First-principles data

* PdIr3GeSi (Pmma): GGA-PBE a 5.501 Å, b-axis length 3.894 Å, lattice parameter c 8.171 Å, ρ_calc 14.87 g/cm^3, ⟨dNN⟩ 2.501 Å, d_min(Ge–first shell) 2.477 Å
* iron(II) chromate (FeCrO₄), two-dimensional (2D) nanosheet, uniaxial strain of -1.5% in the sheet plane, transverse to the shortest primitive vector: GGA-PBEsol net magnetic moment μ 0.66 μB per atom
* NaAgO (No. 216), under biaxial strain of -2% in the (001) plane: GGA-PBEsol E_strain 6.007 meV atom⁻¹, average in-plane stress (tensile positive) -3.224 GPa
* InGa₂P₃ (No. 36): PW91 me* 0.08 m_0
* TaNbRu5Pt (Pmm2), -1% biaxial strain in the (001) plane: GGA-PBE longest Ru–neighbour distance in the first coordination sphere 2.791 Å, strain perpendicular to the (001) plane 1.000 %
* Ni₄AuCuSn₂ (No. 166), under biaxial strain of +1.5% in the (0001) plane: GGA-PBEsol theoretical band gap 0.00 eV
* GaSbP₂ (No. 115), same cell size and shape as GaAlP₂: PBE+D3(BJ) lowest zone-centre optic mode frequency (negative when imaginary) -155.2 1/cm
* CrMn₂Se₃ (No. 12): MACE-MPA-0 (machine-learned potential) lowest zone-centre optic mode frequency (negative when imaginary) 51.51 1/cm
* Ge₂HfTiO₆ (No. 107): GGA-PBEsol theoretical band gap 1.49 eV
* trinickel aluminide (Ni₃Al) (No. 225), at 12 GPa: EAM (force field) mean atomic volume 10.1 A^3/atom
* SrTi2ZrO6 (P4/mmm), at 16 GPa: r²SCAN net magnetic moment μ 0.00 μB per atom
* AlGaAs₂ (No. 115), (001) in-plane biaxial strain of +1.6%, no out-of-plane cell relaxation: GGA-PBEsol ⟨dNN⟩ 2.482 Å, d_min(Ga–first shell) 2.480 Å, longest Ga–neighbour distance in the first coordination sphere 2.483 Å
* InAgO (No. 111): r²SCAN average DOS within approximately ±0.4 eV of the Fermi level 0.193 states/eV per atom
* IrPt₂NiSi₄ (No. 6), under biaxial strain of -1.5% in the (100) plane: GGA-PBEsol mean atomic volume 13.8 A^3/atom
* octalithium plumbate (Li₈PbO₆) (No. 148): GGA-PBE theoretical band gap 2.63 eV
* BaSrPb₂O₆ (No. 123): r2SCAN+rVV10 average DOS within approximately ±0.2 eV of the Fermi level 0.173 states/eV per atom
* SnSi₉ (No. 160): SCAN (remark: doubtful: it includes the strain energy of another functional's geometry) ΔHf 0.09 eV/atom
* Hf₃ZrO₈ (No. 121): GGA-PBEsol (remark: doubtful: it includes the strain energy of another functional's geometry) ΔHf -3.64 eV/atom
* CdHgCl₂Br₂ (No. 6): HSEsol (remark: doubtful: it includes the strain energy of another functional's geometry) energy measured from that of the P21/m ordering with an unlike-pair fraction of 0% 0.410 meV atom⁻¹
* Mo2Sn2S5Se3 (Cm): DFT-LDA theoretical band gap 0.00 eV
* rutile SnO2 (P42/mnm), +2% biaxial strain in the (001) plane: WC me* 0.15 m_0; vs experiment: unstrained SnO2 (P42/mnm): electron mass = 0.3 m_e (density-of-states)
* KLaTiO₄ (No. 107): GGA-PBEsol (remark: doubtful) me* 0.70 m_0
* rutile VO2 (P42/mnm): GGA-PBEsol average DOS within approximately ±0.2 eV of the Fermi level 0.502 states/eV per atom, DOS spin polarization near EF 82.16 %, largest local spin magnetic moment μ_spin 0.794 Bohr magnetons
* CuSiSb₂ (No. 123), at 6 GPa: GGA-PBE average DOS within approximately ±0.2 eV of the Fermi level 0.473 states/eV per atom
* Y₂ScAlN₄ (No. 25): PET-OMAD-S (machine-learned potential) mean atomic volume 14.1 A^3/atom
* In₂NAs (No. 160), under biaxial strain of -1.5% in the (11-20) plane: GGA-PBE strain perpendicular to the (11-20) plane 1.398 %
* Ga₄S₃Te₃ (No. 12): r2SCAN+rVV10 ρ_calc 5.239 g/cm^3, ⟨dNN⟩ 2.473 Å, a 19.67 Å, b-axis length 3.646 Å, lattice parameter c 6.762 Å, β (conventional cell) 97.84 °
* SnMoS2Se2 (P-6m2): PBE+D3(BJ) mean atomic volume 20.7 A^3/atom
* MoVS₄ (No. 187), (0001) in-plane biaxial strain of -3.6%, no out-of-plane cell relaxation: PBE+D3(BJ) average DOS within approximately ±0.2 eV of the Fermi level 0.393 states/eV per atom, DOS spin polarization near EF -13.73 %, largest local spin magnetic moment μ_spin 0.371 Bohr magnetons, E_strain 37.22 meV atom⁻¹, average in-plane stress (tensile positive) -10.52 GPa
* MgGa₂N₂F₂ (No. 216): r²SCAN ρ_calc 4.536 g/cm^3, ⟨dNN⟩ 1.987 Å, a 8.763 Å, average Ga-site bond length (3 nearest neighbors) 1.962 Å
* BiSb₃STe₂Se₃ (No. 8): r2SCAN+D3(BJ) (remark: doubtful: it includes the strain energy of another functional's geometry) ΔHf -0.20 eV/atom
* ZrBr4 (P2/c), on the lattice of ZrCl4: r2SCAN+D3(BJ) ⟨dNN⟩ 2.523 Å, average distance from the Br site to its first coordination shell 2.618 Å